Formula; Symmetry; System; Theory; Remark; Result; measured
alpha-PbO2-type SnO2; Pbcn; neutral O vacancy, 48-atom cell, O-rich; r²SCAN; -; defect formation enthalpy ΔH_f 4.4 eV; -
gamma-cuprous chloride (110) surface; -; 16.9-Å-thick slab; GGA-PBEsol; -; "mean nearest-neighbor separation 2.245 Å; separation of the film's two opposite outermost atomic planes 15.72 Å; shortest interatomic distance 2.214 Å"; -
Cd3SSe2 (100) surface; No. 44; 4.3-Å-thick slab; MACE-MPA-0 (machine-learned potential); -; surface energy 0.2 J m-2; -
ZrSi2; Cmcm; (001) surface, 11.0 Å film; PBE+rVV10L; doubtful: it includes the strain energy of another functional's geometry; surface energy 1.7 J m-2; -
molybdenum disulphide; -; ultrathin sheet, +1.2% in-plane biaxial strain; GGA-PBEsol; -; ionization potential (IP) 6.0 eV; -
zinc-blende Si0.5Ge0.5 (110) surface; No. 216; hydrogen-terminated film, 5.9 Å thick; r²SCAN; -; surface energy referenced to the bulk and molecular H2 0.241 J m-2; -
gold dioxide; -; (001)-oriented film, thickness ≈ 7 Å, Sb substituted for the outermost Au; r²SCAN; -; near-Fermi-level density of states (DOS, window half-width ≈ 0.2 eV) 0.235 states/eV per atom; -
15R-zinc sulphide; -; substitutional gold impurity at the zinc site (site 4 of 5), Au doping level: 6.67%; GGA-PBEsol; -; "calculated width of the largest electronic gap close to E_F 1.522 eV; calculated occupied-unoccupied gap 0.000 eV"; undoped ZnS (phase not stated): band gap = 3.7 eV (298 K)